Task: estimate the DFT-r2SCAN result for Cs2Ni2PaS4 (space group C2/m, no. 12).
Answer: electron density of states mass 5.5 m_e, effective density of conduction states at 300 K 3.3e+20 per cm³, distance to the next conduction band of its spin 0.22 eV, hole mass 2.2 m_e, hole density of states mass 2.6 m_e and effective density of valence states at 300 K 1.1e+20 per cm³

Task: estimate the r2SCAN+rVV10 result for Cs2SiTeSeS (space group C2/m, no. 12).
Answer: electron density of states mass 1.6 m_e, effective density of conduction states at 300 K 4.9e+19 per cm³, distance to the next conduction band 0.25 eV, hole mass 1.1 m_e, hole density of states mass 1.3 m_e and effective density of valence states at 300 K 3.6e+19 per cm³

Q: What does r2SCAN+U give for perovskite NdTiO3?
A: The electron density of states mass is 1.7 m_e, the effective density of conduction states at 300 K is 5.4e+19 per cm³, the distance to the next conduction band of its spin is 0.19 eV, the distance to the conduction bottom of the other spin is 0.50 eV, the hole mass is 7.6 m_e and the hole density of states mass is 8.2 m_e.

Q: What does DFT-r2SCAN give for GeO2 (germanium dioxide) (space group I41/amd, no. 141)?
A: The electron density of states mass is 0.29 m_e, the effective density of conduction states at 300 K is 4e+18 per cm³, the distance to the next conduction band is 3.05 eV, the hole mass is 2.8 m_e, the hole density of states mass is 9.4 m_e and the effective density of valence states at 300 K is 7.2e+20 per cm³.

Q: What does r2SCAN+rVV10 give for K4Tb3ErSe8 (space group R-3m, no. 166)?
A: The electron density of states mass is 1.1 m_e, the effective density of conduction states at 300 K is 2.8e+19 per cm³, the distance to the next conduction band is 0.01 eV, the hole mass is 0.69 m_e, the hole density of states mass is 1.3 m_e and the effective density of valence states at 300 K is 3.9e+19 per cm³.

Task: estimate the DFT-r2SCAN result for BaMn2FeH8 (space group P-3, no. 147).
Answer: electron density of states mass 2.4 m_e, effective density of conduction states at 300 K 9.4e+19 per cm³, distance to the next conduction band of its spin 0.63 eV, hole mass 10 m_e, hole density of states mass 10 m_e and effective density of valence states at 300 K 8.4e+20 per cm³

Q: What does r2SCAN+rVV10 give for Fr2Sb3 (space group Fmmm, no. 69)?
A: The electron density of states mass is 2.8 m_e, the effective density of conduction states at 300 K is 1.2e+20 per cm³, the distance to the next conduction band is 0.00 eV, the hole mass is 0.57 m_e, the hole density of states mass is 0.62 m_e and the effective density of valence states at 300 K is 1.2e+19 per cm³.

Task: estimate the DFT-r2SCAN result for LuY15O24 (space group C2).
Answer: electron density of states mass 0.55 m_e, effective density of conduction states at 300 K 1e+19 per cm³, distance to the next conduction band 0.48 eV, hole mass 5.5 m_e, hole density of states mass 7.4 m_e and effective density of valence states at 300 K 5.1e+20 per cm³

Task: estimate the r2SCAN+rVV10 result for Sc2PoS2 (space group Immm, no. 71).
Answer: electron density of states mass 1.0 m_e, effective density of conduction states at 300 K 2.7e+19 per cm³, distance to the next conduction band 0.46 eV, hole mass 0.26 m_e, hole density of states mass 0.35 m_e and effective density of valence states at 300 K 5.3e+18 per cm³

Q: What does DFT-r2SCAN give for MgCdO2 (space group R3m, no. 160)?
A: The electron density of states mass is 0.25 m_e, the effective density of conduction states at 300 K is 3.2e+18 per cm³, the hole mass is 2.3 m_e, the hole density of states mass is 5.6 m_e, the effective density of valence states at 300 K is 3.4e+20 per cm³ and the distance to the next valence band is 0.00 eV.

Q: What does r2SCAN+U+rVV10 give for K3CoCl5 (space group I4/mcm, no. 140)?
A: The electron density of states mass is 21 m_e, the effective density of conduction states at 300 K is 2.4e+21 per cm³, the distance to the next conduction band of its spin is 0.05 eV, the hole mass is 8.1 m_e, the hole density of states mass is 9.9 m_e and the effective density of valence states at 300 K is 7.8e+20 per cm³.

Q: What does r2SCAN+U give for Sr3V(BO3)3 (space group R-3, no. 148)?
A: The electron density of states mass is 9.7 m_e, the effective density of conduction states at 300 K is 7.6e+20 per cm³, the distance to the next conduction band of its spin is 0.06 eV, the distance to the conduction bottom of the other spin is 1.23 eV, the hole mass is 43 m_e and the hole density of states mass is 17 m_e.

Task: estimate the r2SCAN+rVV10 result for Tl3OI (space group P63/mmc, no. 194).
Answer: electron density of states mass 1.1 m_e, effective density of conduction states at 300 K 2.8e+19 per cm³, distance to the next conduction band 0.11 eV, hole mass 0.42 m_e, hole density of states mass 0.92 m_e and effective density of valence states at 300 K 2.2e+19 per cm³

Task: estimate the DFT-r2SCAN result for RbCdInF6 (space group Imma, no. 74).
Answer: electron density of states mass 0.55 m_e, effective density of conduction states at 300 K 1e+19 per cm³, distance to the next conduction band 3.38 eV, hole mass 2.1 m_e, hole density of states mass 2.5 m_e and effective density of valence states at 300 K 9.9e+19 per cm³

Q: What does r2SCAN+rVV10 give for RbCdBr3 (rubidium cadmium bromide) (space group Pnma, no. 62)?
A: The electron density of states mass is 0.35 m_e, the effective density of conduction states at 300 K is 5.2e+18 per cm³, the distance to the next conduction band is 0.48 eV, the hole mass is 2.5 m_e, the hole density of states mass is 6.0 m_e and the effective density of valence states at 300 K is 3.7e+20 per cm³.

Task: estimate the DFT-r2SCAN result for CaZrGeO5 (space group P-1, no. 2).
Answer: electron density of states mass 0.57 m_e, effective density of conduction states at 300 K 1.1e+19 per cm³, distance to the next conduction band 0.67 eV, hole mass 1.8 m_e, hole density of states mass 11 m_e and effective density of valence states at 300 K 9.5e+20 per cm³

Q: What does DFT-r2SCAN give for Y3Al5S12 (space group Ia-3d, no. 230)?
A: The electron density of states mass is 0.64 m_e, the effective density of conduction states at 300 K is 1.3e+19 per cm³, the distance to the next conduction band is 0.19 eV, the hole mass is 2.3 m_e, the hole density of states mass is 6.2 m_e and the effective density of valence states at 300 K is 3.9e+20 per cm³.

Q: What does DFT-r2SCAN give for PuSeF (space group P21/m, no. 11)?
A: The electron density of states mass is 8.5 m_e, the effective density of conduction states at 300 K is 6.2e+20 per cm³, the distance to the next conduction band of its spin is 0.25 eV, the hole mass is 0.89 m_e, the hole density of states mass is 1.6 m_e and the effective density of valence states at 300 K is 4.9e+19 per cm³.

Task: estimate the DFT-r2SCAN result for Ge2SiS6 (space group Ibam).
Answer: electron density of states mass 1.7 m_e, effective density of conduction states at 300 K 5.7e+19 per cm³, distance to the next conduction band 0.13 eV, hole mass 1.6 m_e, hole density of states mass 2.0 m_e and effective density of valence states at 300 K 6.9e+19 per cm³

Task: estimate the r2SCAN+rVV10 result for C12H12O2 (space group P21/c, no. 14).
Answer: electron density of states mass 2.7 m_e, effective density of conduction states at 300 K 1.1e+20 per cm³, distance to the next conduction band 0.41 eV, hole mass 4.0 m_e, hole density of states mass 6.6 m_e and effective density of valence states at 300 K 4.3e+20 per cm³

Task: estimate the DFT-r2SCAN result for BaY3F11 (space group Pmma, no. 51).
Answer: electron density of states mass 0.67 m_e, effective density of conduction states at 300 K 1.4e+19 per cm³, distance to the next conduction band 0.31 eV, hole mass 8.2 m_e, hole density of states mass 17 m_e and effective density of valence states at 300 K 1.8e+21 per cm³

Task: estimate the DFT-r2SCAN result for Na2ScCrS4 (space group P2/m, no. 10).
Answer: electron density of states mass 1.9 m_e, effective density of conduction states at 300 K 6.6e+19 per cm³, distance to the next conduction band of its spin 0.30 eV, hole mass 1.3 m_e, hole density of states mass 1.9 m_e and effective density of valence states at 300 K 6.8e+19 per cm³

Task: estimate the r2SCAN+U+rVV10 result for NiCl3 (nickel trichloride) (space group P312, no. 149).
Answer: electron density of states mass 11 m_e, effective density of conduction states at 300 K 9.6e+20 per cm³, distance to the next conduction band of its spin 0.00 eV, distance to the conduction bottom of the other spin 0.03 eV, hole mass 6.9 m_e and hole density of states mass 7.6 m_e

Task: estimate the DFT-r2SCAN result for Ba4Bi2O9 (space group P-1).
Answer: electron density of states mass 0.86 m_e, effective density of conduction states at 300 K 2e+19 per cm³, distance to the next conduction band 1.20 eV, hole mass 11 m_e, hole density of states mass 10 m_e and effective density of valence states at 300 K 7.9e+20 per cm³